Computed values

With r2SCAN-L, we obtain for a neutral Pd interstitial in Ca2Pd4AlGe3 [P-4m2] (30-atom cell) a density of states within about 0.4 eV of the Fermi level of 0.472 states/eV per atom.
With vdW-DF2, we obtain for MnPdS2 [R-3m] a net magnetic moment of 0.7 μB per atom.
Calculations on a (10-10) slab of Sn6AuNi [R-3] (t_film = 9.2 Å) with hybrid DFT (HSE06) yield a density of states within about 0.2 eV of the Fermi level of 0.334 states/eV per atom.
Calculations on Ti2Hf3S4Se6 [Cm] with HSE06+D3(BJ) yield a computed smallest direct gap of 0.880 eV.
With rVV10, we obtain for VSCl [C2/m] (remark: without LO-TO splitting) a highest zone-center phonon frequency of 448 cm⁻¹.
With HSE12, we obtain for a (1 1 0) slab of Cu5ScY4 [P4/mmm] (t_film = 7.2 Å) (remark: doubtful: it includes the strain energy of another functional's geometry) a surface energy of 1.2 J/m².
With hybrid DFT (HSE06), we obtain for a molybdenum-for-niobium substitution (6-fold site) in Nb3Sr2CsO10 [P4/mmm] (on 1 of 6 sublattice sites) a computed widest gap near the Fermi level of 1.169 eV and a computed gap between filled and empty levels of 0.000 eV.
Calculations on a thin film exposing the (11-20) face of InCdTlBr6 (approx. thickness 10 Å, Cl instead of the outermost Br) with HISS+SOC yield a computed smallest direct gap of 4.377 eV.